Simulation summary

When a single N adatom on Ir(110) is calculated with transition-state theory on PBEsol (remark: the same calculation in r2SCAN+rVV10 missed its lab check on barriers), the single-path hopping rate in the second most favorable direction at 25 °C is 4.7e-08 s⁻¹, the single-path hopping rate in the second most favorable direction at 100 °C is 0.00057 s⁻¹, the single-path hopping rate in the second most favorable direction at 250 °C is 26 s⁻¹ and the single-path hopping rate in the second most favorable direction at 400 °C is 10000 s⁻¹.
When the gas-phase protolysis TaH2Cp2F + HF → TaHCp2F2 + H2 is calculated with PW6B95-D3(BJ)//ωB97X-D3(BJ) (remark: the same calculation in ωB97M-V missed its lab check on transition metals' reaction enthalpies), the enthalpy of reaction at 298 K is -94.6 kJ mol⁻¹.
We ran r2SCAN on a Zn atom (bonded to 4 O; 3.08 Å from the defect) at interstitial H (charge +1; as a hydroxyl; nearest metals In at 2.5 Å, Zn at 2.5 Å, Zn at 2.5 Å, Ga at 2.8 Å and Zn at 3.1 Å) in a-InGaZnO4 (remark: such values missed their lab check; a learned potential made the glass) and found that its ⁶⁷Zn NMR quadrupolar coupling parameter C_Q is -18.3 MHz and its electric field gradient asymmetry parameter is 0.89.
When interstitial Cl in amorphous In-Ga oxide (In:Ga = 1:2) (mean over sites, Fermi level at the conduction band minimum, against ½Cl2) is calculated with HISS (remark: a learned potential made the glass; not checked against measurements), the formation energy in charge state -1 is -1.09 eV.
When Zr diffusion along the Rh(111)/Ti-terminated TiN(111) coincidence interface (16:13 supercell match, relative rotation 13.9°, with the strain (-0.4% and -0.4%) applied to TiN) is calculated with PBEsol (remark: the same calculation in r2SCAN missed its lab check; an idealized interface; metastable, as the host can rebuild around the defect), the energy barrier for migration along [-101] of the pair formed by Zr on a Rh site and a Rh vacancy is 2.11 eV and the energy barrier for migration along [1-21] of the pair formed by Zr on a Rh site and a Rh vacancy is 2.11 eV.
When Ga on Al's site next to a vacancy of Al in wurtzite AlN (P63mc) (net spin 2 μB at charge +1 and 3 μB at charge 0) is calculated with DD-r²SCAN (remark: may be a broken-symmetry spin state; such values missed their lab check), the reorganisation energy λ for q = +1, starting at the q = 0 equilibrium geometry is 0.63 eV, the Huang-Rhys parameter for charge state +1, from the relaxed geometry of charge state 0 is 9.1, the effective vibrational energy ħΩ of the charge +1 state along the +1/0 configuration coordinate is 59 meV, the reorganisation energy λ for q = 0, starting at the q = +1 equilibrium geometry is 0.50 eV, the Huang-Rhys parameter for charge state 0, from the relaxed geometry of charge state +1 is 7.3 and the effective vibrational energy ħΩ of the charge 0 state along the +1/0 configuration coordinate is 54 meV.
We ran ωB97X-D3(BJ) on the transition state of the gas-phase ligand exchange WH2Cp2 + Al(N(CH3)2)3 → WH(N(CH3)2)Cp2 + AlH(N(CH3)2)2 (on the singlet potential energy surface) and found that its interatomic distance R(Al-H) of the incipient bond is 1.62 Å and its forming-bond Al-H Mayer BO is 0.69.
When oxygen vacancy (V_O) in amorphous gallium zinc oxide with Ga:Zn = 1:2 (realization no. 7 of the 156-atom cell) is calculated with r²SCAN + transition-state theory (remark: a learned potential made the glass; not checked against measurements; corrected for the glass's own relaxation), the Arrhenius pre-exponential of the diffusivity as log10(D_0 in cm²/s), q = +2, T = 100–400 °C is -0.8.
We ran rev-vdW-DF2 + harmonic transition-state theory on outward migration of nitrogen at the Si/Ti-terminated (210) surface of TiSi (axes b < c < a, the most weakly bound atom of an adsorbed layer of 10.3 N atoms/nm² (10 per cell), with the others left on the surface, from its most stable site up to 2.15 Å deep to that on the surface) (remark: not checked against measurements; the layer reconstructs the surface, and other reconstructions may be lower) and found that its log₁₀(k/s⁻¹) at 200 °C is -5.4, its log₁₀(k/s⁻¹) at 300 °C is -2.2 and its log₁₀(k/s⁻¹) at 400 °C is 0.0.
We ran rev-vdW-DF2 on N(CH3)2 adsorbed on Al-terminated D023-ZrAl3(110) and found that its net atoms-in-molecules (AIM) charge of the adsorbate is -0.92 e, its work function change upon adsorption at one adsorbate per 1.47 nm² is -0.36 eV and its highest harmonic wavenumber of the adsorbate is 3002 cm⁻¹.
When the protolytic elimination of HBr from WBr5 + HCOOH to form W(HCOO)Br4 in the gas phase is calculated with ωB97M-V//ωB97X-D3(BJ), the Eckart tunnelling factor κ at 100 °C for the highest TS is 1, the Eckart tunnelling factor κ at 200 °C for the highest TS is 1, the Eckart tunnelling factor κ at 300 °C for the highest TS is 1 and the Eckart tunnelling factor κ at 400 °C for the highest TS is 1.
We ran rev-vdW-DF2 on H loss from adsorbed Si3H8 to give SiH3SiH2SiH2* and H* on the Ni/Si termination of NiSi(111) after preadsorption of 1.7 CH2CHCH2/nm² (1.16 nm² surface supercell) (remark: this method missed its lab check on clean surfaces' barriers; the saddle has no imaginary mode on a rigid slab; any barrier to entering the layer is left out; the saddle is mainly another motion than the bond's breaking) and found that its transition-state level on the energy profile, with the gas-phase reactant as zero is -0.51 eV.
When the aqueous cleavage of the Si-Ge bond of Si(GeH3)(OH)2-GeH3 (a cluster model of SiGe) by OH⁻ (6 further explicit waters, etchant at 1 mol/L, associative path) is calculated with ωB97M-V/C-PCM//B3LYP-D4 (remark: this method missed its lab check; ωB97M-V's barriers for Ge and SiGe are far above those from measured etch rates), the activation free energy at 25 °C (largest rise from the reactants or any earlier minimum) is 60.6 kJ mol⁻¹ and the lg(k/s⁻¹) per bond from Eyring theory at 25 °C and c(etchant) = 1 mol/L is 2.2.
We ran r²SCAN + harmonic transition-state theory on Cl migration by the interstitial mechanism in ZrB2 (P6/mmm) (in the fastest direction, along [001], under 1 bar each of HCl and H2, as if the solution stayed dilute and no compound formed) (remark: not checked against measurements) and found that its log₁₀[Φ/(atoms m⁻¹ s⁻¹)] at 100 °C is -160.5, its log₁₀[Φ/(atoms m⁻¹ s⁻¹)] at 400 °C is -81.3 and its log₁₀[Φ/(atoms m⁻¹ s⁻¹)] at 800 °C is -44.6.
We ran HISS on Sn substituting for Hf adjacent to C substituting for O in monoclinic hafnium oxide (P21/c, #14) (O site in a shell of 3 Hf, mean radius 2.08 Å, charge states 0 and -1 with net moments of 2 μB and 1 μB respectively, the -1 state being metastable) (remark: one charge is never the lowest (negative U); the spin is unsure; such values missed their lab check) and found that its full width at half maximum of the emission band at 0 K for electron capture at charge 0 is 0.54 eV.
We ran r²SCAN+rVV10 on a single Au adatom on Mo(110) under 1.5% of biaxial tension (remark: this method missed its lab check on metal adatoms) and found that its adsorption energy relative to the free atom (negative = bound) is -4.165 eV.
When C substituting for O in rock-salt magnesium oxide (total spin moment of 0 μB in the +6 charge state and 1 μB in the +5 charge state) is calculated with HISS (remark: it has rearranged away from the named sites; one charge is never the lowest (negative U); an unsure charge correction; this method missed its lab check), the (5+/6+) charge transition level above the VBM is 0.61 eV and the (5+/6+) charge transition level below the CBM is 7.20 eV.
When Zn substituting for Ga adjacent to Mg substituting for Ga in beta-gallium oxide (C2/m, #12) (charge 0, spin 1, on the Ga site with 4 O at a mean 1.84 Å and the Ga site with 6 O at a mean 2.00 Å, about C1 symmetry, nucleus: O with 3 Ga at 1.87 to 2.00 Å, 3.97 Å from the atom with the most spin) is calculated with r²SCAN on HSE06 geometries (remark: the ground state is unsure; in a test radical the isotropic part was over 25% off the all-electron value), the isotropic part of the ¹⁷O hyperfine tensor is -26.5 MHz and the ¹⁷O anisotropic HFCC A_aniso (A∥ = A_iso + 2A_aniso) is -19.0 MHz.
When an O atom (bonded to 2 Ga and 1 Zn; 3.83 Å from the defect) at interstitial H (charge -1; as a hydroxyl; nearest metals Zn at 2.3 Å, In at 2.6 Å, In at 2.6 Å, Zn at 2.9 Å and In at 3.0 Å) in amorphous multicomponent oxide with In, Ga and Zn cations in a mole ratio of 4:1:1 is calculated with r2SCAN (remark: such values missed their lab check; a learned potential made the glass; it may ionize in a larger cell; metals trap two of the electrons, and in HSE06 such forms are almost never as stable as charge +1), the ¹⁷O quadrupolar coupling constant C_Q is 5.97 MHz and the electric field gradient asymmetry parameter is 0.13.
We ran binary-encounter-Bethe (BEB) theory on G0W0 levels//ωB97X-D3(BJ) on gaseous SF2Cl (name: chlorodifluorosulfur) (remark: this method missed its lab check) and found that its peak electron-impact TICS is 8.76 Å².
When an O atom (bonded to 1 Si at 1.62 Å and 1 Ti at 1.88 Å with an angle of 95°; bonded to the added Ti; 4.0 Å into the amorphous SiO2 from the electrode's outer plane) at Ti on Si's site (2.1 Å into the amorphous SiO2 from the electrode's outer plane) in a stack of a-SiO2 between two TiN(001) contacts (1.7 extra O/nm²) is calculated with PBEsol ΔSCF on r²SCAN geometries (remark: atoms' shifts narrowly missed their lab check; one small model of the interface; the shift's zero is unsure by a few tenths of an eV), the O 1s XPS peak shift toward higher binding energy relative to the mean line of defect-free a-SiO2 at 3–5.5 Å from the metal is -2.08 eV, the O 1s ΔBE, initial-state part (ref. mean line 3–5.5 Å from the metal in defect-free a-SiO2) is -0.71 eV and the final-state binding-energy shift ΔE_final of O 1s w.r.t. the site average in pristine a-SiO2 at a distance of 3 to 5.5 Å from the metal is -1.37 eV.
We ran PBEsol on a Sn-site vacancy adjacent to Zr substituting for Sn in rutile tin dioxide (lowest-energy structure on the migration pathway) (remark: not checked against measurements) and found that its relaxation volume at charge -4, Fermi level at the top of the valence band is 14.3 Å3 and its ΔV_rel (q = -4, E_F = E_C) is -20.0 Å3.
We ran LAK ΔSCF on r²SCAN geometries on a C atom (bonded to 6 Ti at 2.01 to 2.16 Å; 4.1 Å from the defect's centre; 2.0 Å into the electrode from the electrode's outer plane) at F on C's site (2.1 Å into the electrode from the electrode's outer plane) in a stack of monoclinic-phase HfO2(001) capacitor with Ti3AlC(001) electrodes (remark: atoms' shifts narrowly missed their lab check; one small model of the interface; includes a wider rearrangement of the stack; the stack's own moments are left out) and found that its E_B(C 1s, with defect) − E_B(C 1s, same atom without defect) is 0.08 eV.
We ran r²SCAN + one-dimensional multiphonon theory with HSE06 coupling on C on O's site in HfZrO4 (Pc) (on the O site with 2 Hf + 2 Zr neighbours at a mean 2.19 Å, net spin 1 μB at charge +5 and 0 μB at charge +4) (remark: it has rearranged away from the named sites; one charge is never the lowest (negative U); an unsure charge correction; a lower structure may be missing; the host also self-traps holes; the repulsion is overstated; such values missed their lab check badly, and real capture can be far faster) and found that its hole capture cross-section σ_p at 300 K via direct multiphonon emission, defect charge q = +4 before capture is 3.1e-21 cm².